Calculated properties

rhombohedral Lu2Ti2O5Se2 (space group No. 160) / HSE / calculated band-gap energy: 0.00 eV
apatite-type Sr5(AsO4)3Cl / r²SCAN / compression modulus: 65 GPa
MoC (space group Immm) / GGA-PBEsol / ρ: 8.69 g/cm3 / decomposition energy ΔEd (compound minus competing phases): 203 meV per atom / DOS at the Fermi level: 0.39 per eV per atom; vs observed: MoC (hexagonal): density = 9150 kg/m³
L12 Ni3Pt(110) slab (space group No. 221) / r²SCAN / E_surf: 2.26 J/m^2